DFT results

| Formula | Case | Theory | Remark | Transition level above valence band (+1/0) [eV] | Transition level below conduction band (+1/0) [eV] |
|---|---|---|---|---|---|
| rock-salt magnesium oxide | substitutional cobalt impurity at the magnesium site, spin-polarized, total moment 0 μB at charge state +1 and 1 μB at charge state 0, not the lowest-energy structure but a metastable one at charge state 0 | HISS | the spin is unsure; a lower electronic state was found; this method missed its lab check | 2.74 | 5.07 |